{"formula": "ScNbAl4", "sg": "F-43m", "xc": "LAK", "V/N [A^3/atom]": 17.0}
{"formula": "tetragonal CuGdGe2Mn", "sg": "I-4m2", "xc": "r2SCAN meta-GGA", "remark": "without LO-TO splitting", "ω_max(Γ) [cm^-1]": 259}
{"formula": "monoclinic AlIn3S2Se4", "sg": "Cm", "xc": "GGA-PBEsol", "compression modulus [GPa]": 20}
{"formula": "trigonal As2Hg3P3Sb", "sg": "P31m", "xc": "r2SCAN+D3(BJ)", "V/N [A^3/atom]": 26.4}